Calculated properties

| formula | space group | case | method | remark | result |
|---|---|---|---|---|---|
| clean (10$\bar{1}$0) surface of AlN | - | C atom (in C4H10AlO; bonded to 3 H and C; one of 2 alike) of reacted AlMe2(OiPr) (split into C4H10AlO (on Al and N) and CH3 (on Al)), coverage 0.59 per nm² | r2SCAN on r2SCAN+rVV10 geometries | other products may be lower | net Bader charge of the carbon atom in the ground state -0.01 e; q$_{Bader}$(C) with the core hole (hole charge included) -1.11 e; increase in the adsorbate's Bader electron population with the core hole (an overestimate of the charge transfer) 0.11; highest minus lowest initial-state C 1s core-level shift (CLS) among like atoms 0.28 eV |
| a shorted capacitor of wurtzite Al0.67Sc0.33N (0001) between Ru(0001) electrodes | - | 8 cation planes thick, ordered alloy with zigzag chains of the rarer cation, hcp Ru strained to fit the film, abrupt single-domain model, with 1/3 N added for each outermost cation at its top interface, polarized away from the top interface, planes counted from the interface that the polarization points away from | r2SCAN+rVV10 | not checked against measurements | Bader charge averaged over the cations in cation plane 7 2.23 e; Bader charge averaged over the cations in cation plane 8 2.13 e |
| GaN | - | arsenic-fluorine pair (As$_{\mathrm{N}}$–F$_{\mathrm{N}}$), charge +1, spin 1/2, about C1 symmetry | r2SCAN on HSE06 geometries | this charge is never the stable one | combined contribution of all arsenic atoms to the net spin magnetisation 0.03 electrons; combined contribution of all fluorine atoms to the net spin magnetisation 0.10 electrons; combined contribution of all gallium atoms to the net spin magnetisation 0.53 electrons; combined contribution of all nitrogen atoms to the net spin magnetisation 0.35 electrons |
| initially unpassivated ruthenium (10$\bar{1}$0) surface with chlorine adsorbed to an areal density of 13.1 atoms/nm² | - | removal of one surface atom as RuCl4(g), 0.92 nm² cell | rev-vdW-DF2//r2SCAN+rVV10 | not checked against measurements; a rebuilt layer, which a real surface needn't reach; an upper bound; r2SCAN+rVV10's magnetism here may be an artefact | removal energy at the easiest site found, with any ligands taken from the surface 0.56 eV |
| ($\bar{1}$11)-oriented monoclinic HfO$_2$ after surface hydroxylation (2.3 × 10¹⁴ terminal and 2.3 × 10¹⁴ bridging OH groups/cm²) | - | Si atom (in Br3Si; bonded to 3 Br, and to 2 O of the surface) of reacted SiBr4 (split into Br3Si (on Hf and O) and Br (on Hf)), coverage 0.76 per nm² | r2SCAN on r2SCAN+rVV10 geometries | other products may be lower | net Bader charge of the silicon atom in the ground state 2.82 e; q$_{Bader}$(Si) with the core hole (hole charge included) 2.10 e; increase in the adsorbate's Bader electron population with the core hole (an overestimate of the charge transfer) 0.42 |
| amorphous gallium-zinc oxide (1:1 Ga:Zn) | - | O atom (bonded to 1 Ga and 3 Zn; 3.46 Å from the defect) at an O vacancy with one H 2.2 Å away (charge -1; as H on metal; the missing O was bonded to 1 Ga and 3 Zn; the metals nearest to the vacant site are Zn at 1.5 Å, Zn at 1.9 Å, Zn at 2.1 Å, Ga at 2.3 Å and Ga at 3.4 Å) | LAK on r2SCAN geometries | such values missed their lab check; a learned potential made the glass; the structure isn't a minimum in HSE06; metals trap two of the electrons; the sign means little, as η is near 1 | ¹⁷O NMR quadrupolar coupling parameter C_Q -3.56 MHz |
| m-HfO$_2$(001) on a-SiO$_2$ | - | Hf atom (bonded to 6 O at 2.03 to 2.24 Å and 1 Si at 3.08 Å; 2.1 Å from the defect's centre; 1.0 Å into the monoclinic HfO2 from the interface) at an O vacancy (charge 0; 0.6 Å into the amorphous SiO2 from the interface) in a stack | r2SCAN ΔSCF on HSE06 geometries | atoms' shifts narrowly missed their lab check; one small model of the interface; the frozen core made Hf's shifts 21% too large in test molecules | ΔE$_B$(Hf 4f) relative to the same atom in the defect-free system -0.05 eV |
| substitutional N on an O site with added F near the amorphous SiO$_2$/amorphous InGaZnO$_4$ interface | - | 3.0 Å into the amorphous InGaZnO4 from interface 1 | HSE06 | one site in one model; its depth differs with its charge | spin-only total magnetic moment of the supercell, charge state -1 1 Bohr magnetons; largest local magnetic moment by Hirshfeld analysis, on N, charge state -1 0.58 Bohr magnetons |
| two-HF cleavage of the B-O bond of the BSG cluster BF$_2$-OSi(OH)$_3$, aqueous phase | - | 3 further explicit waters, etchant at 1 mol/L, its parts already together, associative path | ωB97M-V/C-PCM//B3LYP-D4 | this method missed its lab check; the change with temperature is unreliable; rough, as its top isn't a saddle | per-bond log10 TST rate (rate in s⁻¹) for 1 M preassociated etchant at T = 80 °C 1.0 |
| ordered Hf$_{0.5}$Zr$_{0.5}$O$_2$ | P2$_1$ | substitutional strontium on the hafnium site (Sr$_{\mathrm{Hf}}$), an ordered alloy, with the pure elements as reservoirs | r2SCAN with HSE06 band edges | not checked against measurements | defect formation energy with E$_F$ halfway between the VBM and CBM 4.23 eV; most stable charge state with the Fermi level at midgap -2 e |
| bare iridium (111) substrate | - | band of the symmetric Ir-Si stretch of SiH bonded to three Ir (mixed with the bend of IrH bonded to 9 Ir and Si; 2 modes per cell) at the reacting site after the step SiH2Cl* → SiH2* + Cl* (earlier: SiH2Cl2 dissociates at its bond to Cl), 1.0 nm² cell | rev-vdW-DF2 | not checked against measurements; one H had left the Si atom beforehand, which the equation doesn't show; the product may have lower forms | I$_{IR}$ per cell (E ⊥ surface) 3.6 km/mol |
| Si(100)-(2×1):F with F–Si–Si–F dimers | - | C atom (in C6H15O3Si; bonded to 2 H, O and C; one of 3 alike) of reacted Si(OEt)4 (split into C6H15FO3Si (with F from the slab, with no bond to the surface) and C2H5O (on Si)), coverage 0.85 per nm² | r2SCAN on r2SCAN+rVV10 geometries | other products may be lower | net Bader charge of the carbon atom in the ground state 0.52 e; q$_{Bader}$(C) with the core hole (hole charge included) -0.55 e; increase in the adsorbate's Bader electron population with the core hole (an overestimate of the charge transfer) 0.09; highest minus lowest initial-state C 1s core-level shift (CLS) among like atoms 0.13 eV |
| wurtzite AlN(0001) thin film sandwiched between CoAl(110) electrodes under short-circuit conditions | - | 8 cation planes thick, CsCl-type CoAl strained to fit the film, abrupt single-domain model, polarized from bottom to top, with one N vacancy in the outermost layer at the bottom interface, one per 42 Å², neutral cell, planes counted from the interface that the polarization points away from | r2SCAN+rVV10 | not checked against measurements | Bader charge averaged over the cations in cation plane 1 2.21 e; Bader charge averaged over the cations in cation plane 2 2.40 e; Bader charge averaged over the cations in cation plane 3 2.40 e; Bader charge averaged over the cations in cation plane 4 2.40 e; Bader charge averaged over the cations in cation plane 5 2.40 e; Bader charge averaged over the cations in cation plane 6 2.40 e |
| a-InGaZnO$_4$ obtained at a quenching rate of 3 K ps⁻¹ | - | O atom (bonded to 1 In, 2 Ga and 1 Zn; 3.07 Å from the defect) at an O vacancy holding one H (charge -1; as H on metal; the missing O was bonded to 3 Ga; nearest metals Ga at 1.7 Å, Ga at 2.0 Å, Ga at 2.2 Å, Ga at 3.0 Å and Zn at 3.3 Å) | LAK on r2SCAN geometries | such values missed their lab check; a learned potential made the glass; metals trap two of the electrons, and in HSE06 such forms are almost never as stable as charge +1 | ¹⁷O NMR quadrupolar coupling parameter C_Q -3.47 MHz |
| amorphous Ga$_2$O$_3$ | - | O atom (neighbours Ga at 1.85 Å (which has 4 O), Ga at 1.91 Å (5 O), Ga at 1.96 Å (5 O); 2.31 Å from the defect) at an O vacancy (charge +2; the missing O was bonded to 4 Ga; nearest metals Ga at 2.1 Å, Ga at 2.2 Å, Ga at 2.3 Å, Ga at 2.5 Å and Ga at 3.4 Å), 1 eV broadening, energy scale calibrated to ZnO's measured peak | LAK with a full core hole on r2SCAN geometries | such values missed their lab check; a learned potential made the glass | O K-edge XANES onset energy at σ = 0.25 Mb 532.52 eV; O K-edge XAS intensity-weighted average energy (IWAE, 528–548 eV) 538.83 eV; E$_{peak}$ (O K-edge XAS, peak 1 of 4) 533.6 eV; E$_{peak}$ (O K-edge XAS, 2nd of 4 peaks) 535.4 eV; energy of the 3rd of 4 peaks in the O K-edge XAS spectrum 537.2 eV; oxygen K-edge absorption peak energy (4th of 4 peaks) 541.7 eV |
| gaseous Ru(SiHCl2)Cp(CO)2 | - | - | ωB97X-D3(BJ) | - | net dipole moment 4.93 D |